compound, case, theory, remark, energy change on desorption of the etch product [eV]
GaF3(01-12) with one added GaF3 unit, "reaction Ga(PMe3)* + 3 F* → GaF3(PMe3)(g) at the added Ga atom (originally bonded to 6 F), 2.01 nm² cell", HSE06-D3(BJ)//r2SCAN+rVV10, not checked against measurements; a state may be metastable, 2.84
fluorine-terminated m-HfO2(-111) with a F surface density of 18.3 nm⁻², "reaction Hf(OiPr)2* + 2 F* → Hf vacancy + HfF2(OiPr)2(g) at a top Hf atom (originally bonded to 6 F; already out on the surface, 6.3 Å from its lattice site), in a rebuilt form of the surface, 1.31 nm² cell", ωB97M-V//r2SCAN+rVV10, "not checked against measurements; includes a rearrangement of the surface; the surface has many rebuilt forms, and lower ones may exist; the surface is metastable, as it has a lower form", 3.36
amorphous AlF3, "reaction Al(CO)2* + 3 F* → Al vacancy + AlF3(CO)2(g) at a top Al atom (originally bonded to 5 F), 1.39 nm² cell", HSE06-D3(BJ)//r2SCAN+rVV10, not checked against measurements; a state may be metastable; one site of one small amorphous model, 2.78
ZnF2(110), "reaction Zn(CH3COO)* + F* → Zn vacancy + ZnF(CH3COO)(g) at a top Zn atom (originally bonded to 5 F), 1.65 nm² cell", RPBE//r2SCAN+rVV10, not checked against measurements, 1.84
amorphous HfOF2, "reaction HfH4* → Hf vacancy + HfH4(g) at a top Hf atom (originally bonded to 6 F), 1.39 nm² cell", ωB97M-V//r2SCAN+rVV10, not checked against measurements; one site of one small amorphous model, 4.70
(100) ScF3 at the fivefold site, "reaction Sc(C2H5)3* → Sc vacancy + Sc(C2H5)3(g) at a top Sc atom (originally bonded to 5 F), 1.62 nm² cell", ωB97M-V//r2SCAN+rVV10, not checked against measurements; includes a rearrangement of the surface; the vacancy's form may be peculiar to r2SCAN+rVV10, 4.81
fluorinated (110) surface of rutile SnO2 bearing 9.3 F atoms per nm², "reaction Sn(TMEDA)* + 4 F* → Sn vacancy + SnF4(TMEDA)(g) (TMEDA = tetramethylethylenediamine) at a top Sn atom (originally bonded to 5 O and 1 F), 1.29 nm² cell", HSE06-D3(BJ)//r2SCAN+rVV10, not checked against measurements; a state may be metastable; its electronic state is in doubt; sensitive to the slab's thickness, 3.22